{"formula": "the gas-phase reaction Mo(NtBu)2(StBu)2 → Mo(NtBu)2(StBu) + StBu", "xc": "PBE0-D3(BJ)", "Mo-S bond distance to the departing ligand in the reactant complex [angstrom]": 2.333, "total bond order to the leaving ligand (Wiberg-Mayer analysis)": 0.90, "relaxed bond force constant k_relaxed for the bond that dissociates [N/m]": 207, "Q_Bader(L), L = leaving ligand, reactant geometry [e]": -0.41, "vertical electronic dissociation energy (unrelaxed fragments) [kJ/mol]": 358}